{"compound": "the aqueous cleavage of the Sn-O bond of Sn(OH)3-OIn(OH)2(H2O) (a cluster model of an oxide of In, Ga, Zn or Sn, such as IGZO or ITO) by HF2⁻", "system": "3 further explicit waters, etchant at 1 mol/L, a path on which the metal first binds the new group", "method": "ωB97M-V/SMD//B3LYP-D4", "remark": "this method missed its lab check; the change with temperature is unreliable; the metal has fewer neighbors than in many solids, so may react far more easily than its film; the metal may hold too few waters; ωB97M-V's barriers on metals are below measured ones; forms with a further bridge, which can be much lower, were left out", "Gibbs energy barrier at 80 °C (largest rise from the reactants or any minimum reached first) [kJ/mol]": 69.8, "log10 of the Eyring rate per bond in s⁻¹ (80 °C, 1 mol/L of etchant)": 2.5}
{"compound": "F⁻-induced W–N scission under aqueous conditions in the WO2(OH)-NHWO2OH cluster model of an oxidized tungsten nitride surface", "system": "3 extra explicit H2O, [etchant] = 1 M, incoming ligand coordinates to the metal first", "method": "ωB97M-V/SMD//B3LYP-D4", "remark": "this method missed its lab check; the change with temperature is unreliable; the metal has fewer neighbors than in many solids, so may react far more easily than its film; the metal may hold too few waters; ωB97M-V's barriers on metals are below measured ones; forms with a further bridge, which can be much lower, were left out", "Gibbs energy barrier at 80 °C (largest rise from the reactants or any minimum reached first) [kJ/mol]": 34.9, "log10 of the Eyring rate per bond in s⁻¹ (80 °C, 1 mol/L of etchant)": 7.7}
{"compound": "breaking of the Si–O bond in the SiO2 model compound SiF3-OSi(OH)3 by ethanoic acid under aqueous conditions", "system": "microsolvated by 3 extra waters, 1 mol/L etchant, associative route", "method": "ωB97M-V/SMD//B3LYP-D4", "remark": "this method missed its lab check; the change with temperature is unreliable", "Gibbs energy barrier at 80 °C (largest rise from the reactants or any minimum reached first) [kJ/mol]": 60.8, "log10 of the Eyring rate per bond in s⁻¹ (80 °C, 1 mol/L of etchant)": 3.9}
{"compound": "cleavage of the Si-H bond of SiH2(CH3)-H (a cluster model of hydrogen-rich SiC or SiCO) by HF2⁻ in aqueous solution", "system": "microsolvated by 3 extra waters, 1 mol/L etchant, associative route", "method": "ωB97M-V/SMD//B3LYP-D4", "remark": "this method missed its lab check; the change with temperature is unreliable", "Gibbs energy barrier at 80 °C (largest rise from the reactants or any minimum reached first) [kJ/mol]": 88.4, "log10 of the Eyring rate per bond in s⁻¹ (80 °C, 1 mol/L of etchant)": -0.2}
{"compound": "NH3-mediated oxidation of the Ge-H linkage of cluster GeH2(GeH3)-H (Ge model) by H2O2 in H2O", "system": "+3 explicit H2O, [preassociated etchant] = 1 M, one-step oxidation", "method": "ωB97M-V/SMD//B3LYP-D4", "remark": "this method missed its lab check; the change with temperature is unreliable; B3LYP-D4 and ωB97M-V disagree, so the saddle may be misplaced; probably too high, as this functional overestimates saddles with a long O-O bond; ωB97M-V's barriers for Ge and SiGe are far above those from measured etch rates", "Gibbs energy barrier at 80 °C (largest rise from the reactants or any minimum reached first) [kJ/mol]": 169.7, "log10 of the Eyring rate per bond in s⁻¹ (80 °C, 1 mol/L of preassociated etchant)": -12.2}
{"compound": "wet-chemical oxidation of the Si-H bond of Si(OH)3-H by H2O2 with added HF in aqueous solution", "system": "3 more explicit waters, c(etchant) = 1 mol/L, etchant preassembled, oxidation in multiple steps", "method": "ωB97M-V/SMD//B3LYP-D4", "remark": "this method missed its lab check; the change with temperature is unreliable", "Gibbs energy barrier at 80 °C (largest rise from the reactants or any minimum reached first) [kJ/mol]": 130.3, "log10 of the Eyring rate per bond in s⁻¹ (80 °C, 1 mol/L of preassociated etchant)": -6.4}
{"compound": "the aqueous cleavage of the Ge-O bond of Ge(OH)F2-OSiH3 (a cluster model of SiGe's oxide) by OH⁻", "system": "3 further explicit waters, etchant at 1 mol/L, associative path", "method": "ωB97M-V/SMD//B3LYP-D4", "remark": "this method missed its lab check; the change with temperature is unreliable", "Gibbs energy barrier at 80 °C (largest rise from the reactants or any minimum reached first) [kJ/mol]": 57.6, "log10 of the Eyring rate per bond in s⁻¹ (80 °C, 1 mol/L of etchant)": 4.3}
{"compound": "Ge-O bond breaking by HF(aq) plus H3O⁺(aq) in GeO2 modeled as a Ge(OGeH3)(OH)2-OGeH3 cluster", "system": "extra explicit H2O: 3, etchant: 1 mol/L, preassociated, mechanism: associative", "method": "ωB97M-V/SMD//B3LYP-D4", "remark": "this method missed its lab check; the change with temperature is unreliable", "Gibbs energy barrier at 80 °C (largest rise from the reactants or any minimum reached first) [kJ/mol]": 38.0, "log10 of the Eyring rate per bond in s⁻¹ (80 °C, 1 mol/L of preassociated etchant)": 7.2}
{"compound": "Sc–O bond cleavage in Sc(OH)F(H2O)-OSc(OH)2(H2O) (a cluster model of Sc2O3) by HCl in aqueous solution", "system": "3 extra explicit H2O, [preassociated etchant] = 1 M, via initial coordination of the entering group to the metal", "method": "ωB97M-V/SMD//B3LYP-D4", "remark": "this method missed its lab check; the change with temperature is unreliable; the metal has fewer neighbors than in many solids, so may react far more easily than its film; the metal may hold too few waters; ωB97M-V's barriers on metals are below measured ones; forms with a further bridge, which can be much lower, were left out", "Gibbs energy barrier at 80 °C (largest rise from the reactants or any minimum reached first) [kJ/mol]": 57.7, "log10 of the Eyring rate per bond in s⁻¹ (80 °C, 1 mol/L of preassociated etchant)": 4.3}
{"compound": "cleavage of the Si–O bond of Si(OH)3-OH by F⁻ in water", "system": "microsolvated by 6 extra waters, 1 mol/L etchant, associative route", "method": "ωB97M-V/SMD//B3LYP-D4", "remark": "this method missed its lab check; the change with temperature is unreliable", "Gibbs energy barrier at 80 °C (largest rise from the reactants or any minimum reached first) [kJ/mol]": 75.7, "log10 of the Eyring rate per bond in s⁻¹ (80 °C, 1 mol/L of etchant)": 1.7}
{"compound": "the aqueous oxidation of the Si-Si bond of SiH(OSiH3)2-SiH3 (a cluster model of silicon's native oxide) by H2SO5", "system": "3 further explicit waters, etchant at 1 mol/L, its parts already together, one-step oxidation", "method": "ωB97M-V/SMD//B3LYP-D4", "remark": "this method missed its lab check; the change with temperature is unreliable", "Gibbs energy barrier at 80 °C (largest rise from the reactants or any minimum reached first) [kJ/mol]": 107.3, "log10 of the Eyring rate per bond in s⁻¹ (80 °C, 1 mol/L of preassociated etchant)": -3.0, "Gibbs energy barrier at 130 °C (largest rise from the reactants or any minimum reached first) [kJ/mol]": 117.1, "log10 of the Eyring rate per bond in s⁻¹ (130 °C, 1 mol/L of preassociated etchant)": -2.3}
{"compound": "ethylenediamine-assisted hydrolysis of the Si–C bond in the low-k organosilicate cluster model Si(OSiH3)2(OH)–CH3 in aqueous solution", "system": "microsolvated by 3 extra waters, 1 mol/L etchant, associative route", "method": "ωB97M-V/SMD//B3LYP-D4", "remark": "this method missed its lab check; the change with temperature is unreliable", "Gibbs energy barrier at 80 °C (largest rise from the reactants or any minimum reached first) [kJ/mol]": 164.4, "log10 of the Eyring rate per bond in s⁻¹ (80 °C, 1 mol/L of etchant)": -11.4}
{"compound": "Si-Ge bond oxidation by H2O2 + HF in water (SiGe, cluster model Si(GeH3)2(OH)-GeH3)", "system": "3 more explicit waters, c(etchant) = 1 mol/L, etchant preassembled, oxidation in multiple steps", "method": "ωB97M-V/SMD//B3LYP-D4", "remark": "this method missed its lab check; the change with temperature is unreliable; a structure keeps a stray imaginary mode; ωB97M-V's barriers for Ge and SiGe are far above those from measured etch rates", "Gibbs energy barrier at 80 °C (largest rise from the reactants or any minimum reached first) [kJ/mol]": 103.0, "log10 of the Eyring rate per bond in s⁻¹ (80 °C, 1 mol/L of preassociated etchant)": -2.4}
{"compound": "the aqueous cleavage of the Si-Si bond of SiH(SiH3)(OH)-SiH3 (a cluster model of silicon) by water (helped by NH3)", "system": "3 further explicit waters, etchant at 1 mol/L, associative path", "method": "ωB97M-V/SMD//B3LYP-D4", "remark": "this method missed its lab check; the change with temperature is unreliable", "Gibbs energy barrier at 80 °C (largest rise from the reactants or any minimum reached first) [kJ/mol]": 62.8, "log10 of the Eyring rate per bond in s⁻¹ (80 °C, 1 mol/L of etchant)": 3.6}
{"compound": "oxidation of the Ge–Si bond in the SiGe cluster model Ge(OH)F2-SiH3 by H2O2 in aqueous solution", "system": "stepwise oxidation mechanism, 3 additional explicit waters, etchant concentration 1 mol/L", "method": "ωB97M-V/SMD//B3LYP-D4", "remark": "this method missed its lab check; the change with temperature is unreliable; probably too high, as this functional overestimates saddles with a long O-O bond; ωB97M-V's barriers for Ge and SiGe are far above those from measured etch rates", "Gibbs energy barrier at 80 °C (largest rise from the reactants or any minimum reached first) [kJ/mol]": 95.6, "log10 of the Eyring rate per bond in s⁻¹ (80 °C, 1 mol/L of etchant)": -1.3}
{"compound": "Si-Ge bond oxidation by H2O2 + HF in water (SiGe, cluster model SiH3-GeH3)", "system": "3 more explicit waters, c(etchant) = 1 mol/L, etchant preassembled, oxidation in multiple steps", "method": "ωB97M-V/SMD//B3LYP-D4", "remark": "this method missed its lab check; the change with temperature is unreliable; ωB97M-V's barriers for Ge and SiGe are far above those from measured etch rates", "Gibbs energy barrier at 80 °C (largest rise from the reactants or any minimum reached first) [kJ/mol]": 140.0, "log10 of the Eyring rate per bond in s⁻¹ (80 °C, 1 mol/L of preassociated etchant)": -7.8}
{"compound": "F⁻ attack on a MoO2(OH)-OMoO2OH cluster representing MoO3 with Mo–O bond rupture in aqueous medium", "system": "4 extra explicit H2O, [etchant] = 1 M, incoming ligand coordinates to the metal first", "method": "ωB97M-V/SMD//B3LYP-D4", "remark": "this method missed its lab check; the change with temperature is unreliable; the metal has fewer neighbors than in many solids, so may react far more easily than its film; the metal may hold too few waters; ωB97M-V's barriers on metals are below measured ones; forms with a further bridge, which can be much lower, were left out", "Gibbs energy barrier at 80 °C (largest rise from the reactants or any minimum reached first) [kJ/mol]": 41.9, "log10 of the Eyring rate per bond in s⁻¹ (80 °C, 1 mol/L of etchant)": 6.7}
{"compound": "aqueous oxidation of the Si-H bond of Si(OH)-H on an edge of a ten-atom cage cut from silicon and capped with H, as on a (100) face (a cluster model of silicon) by peracetic acid with HF", "system": "3 more explicit waters, c(etchant) = 1 mol/L, etchant preassembled, oxidation in multiple steps", "method": "ωB97M-V/SMD//B3LYP-D4", "remark": "this method missed its lab check; the change with temperature is unreliable", "Gibbs energy barrier at 80 °C (largest rise from the reactants or any minimum reached first) [kJ/mol]": 111.9, "log10 of the Eyring rate per bond in s⁻¹ (80 °C, 1 mol/L of preassociated etchant)": -3.7}
{"compound": "aqueous GeH2(SiH3)-SiH3 + HF2⁻ reaction (Ge–Si cleavage, SiGe cluster model)", "system": "1 extra explicit H2O, etchant concentration 1 mol/L, direct, adduct-free", "method": "ωB97M-V/SMD//B3LYP-D4", "remark": "this method missed its lab check; the change with temperature is unreliable; with so few waters the barrier may be far off; ωB97M-V's barriers for Ge and SiGe are far above those from measured etch rates", "Gibbs energy barrier at 80 °C (largest rise from the reactants or any minimum reached first) [kJ/mol]": 161.9, "log10 of the Eyring rate per bond in s⁻¹ (80 °C, 1 mol/L of etchant)": -11.1}
{"compound": "oxidative attack of H2O2 on the Si–Si bond of Si(OH)3–SiH(SiH3)2 (a cluster representing silicon) in water", "system": "stepwise oxidation mechanism, 3 additional explicit waters, etchant concentration 1 mol/L", "method": "ωB97M-V/SMD//B3LYP-D4", "remark": "this method missed its lab check; the change with temperature is unreliable", "Gibbs energy barrier at 80 °C (largest rise from the reactants or any minimum reached first) [kJ/mol]": 115.0, "log10 of the Eyring rate per bond in s⁻¹ (80 °C, 1 mol/L of etchant)": -4.1}
{"compound": "aqueous reaction of water with the SiCN model cluster Si(OH)3-N(CH3)SiH3 that breaks the Si–N bond", "system": "associative route in pure H₂O, 3 explicit waters in addition to the reactants", "method": "ωB97M-V/SMD//B3LYP-D4", "remark": "this method missed its lab check; the change with temperature is unreliable; ωB97M-V's Si-N barriers are far below those from measured etch rates", "Gibbs energy barrier at 80 °C (largest rise from the reactants or any minimum reached first) [kJ/mol]": 89.6, "log10 of the Eyring rate per bond in s⁻¹ (80 °C, in pure water)": -0.4, "Gibbs energy barrier at 160 °C (largest rise from the reactants or any minimum reached first) [kJ/mol]": 102.8, "log10 of the Eyring rate per bond in s⁻¹ (160 °C, in pure water)": 0.6}
{"compound": "aqueous Hf(OH)3-OHf(OH)3 + OH⁻ reaction (Hf–O cleavage, HfO2 cluster model)", "system": "reactants plus 6 explicit H2O, etchant conc. 1 M, hydrolysis route", "method": "ωB97M-V/SMD//B3LYP-D4", "remark": "this method missed its lab check; the change with temperature is unreliable; the metal has fewer neighbors than in many solids, so may react far more easily than its film; the metal may hold too few waters; ωB97M-V's barriers on metals are below measured ones; forms with a further bridge, which can be much lower, were left out", "Gibbs energy barrier at 80 °C (largest rise from the reactants or any minimum reached first) [kJ/mol]": 51.4, "log10 of the Eyring rate per bond in s⁻¹ (80 °C, 1 mol/L of etchant)": 5.3}
{"compound": "the aqueous oxidation of the Ge-H bond of GeH3-H by H2O2 with HCl", "system": "3 further explicit waters, etchant at 1 mol/L, its parts already together, one-step oxidation", "method": "ωB97M-V/SMD//B3LYP-D4", "remark": "this method missed its lab check; the change with temperature is unreliable; B3LYP-D4 and ωB97M-V disagree, so the saddle may be misplaced; probably too high, as this functional overestimates saddles with a long O-O bond; ωB97M-V's barriers for Ge and SiGe are far above those from measured etch rates", "Gibbs energy barrier at 80 °C (largest rise from the reactants or any minimum reached first) [kJ/mol]": 140.0, "log10 of the Eyring rate per bond in s⁻¹ (80 °C, 1 mol/L of preassociated etchant)": -7.8}
{"compound": "Si-Si bond cleavage in Si(SiH3)(OH)2-SiH3 (a cluster model of silicon) by OH⁻ in aqueous solution", "system": "no extra explicit waters, [etchant] = 1 mol/L, by an associative mechanism", "method": "ωB97M-V/SMD//B3LYP-D4", "remark": "this method missed its lab check; the change with temperature is unreliable; with so few waters the barrier may be far off", "Gibbs energy barrier at 80 °C (largest rise from the reactants or any minimum reached first) [kJ/mol]": 53.6, "log10 of the Eyring rate per bond in s⁻¹ (80 °C, 1 mol/L of etchant)": 4.9}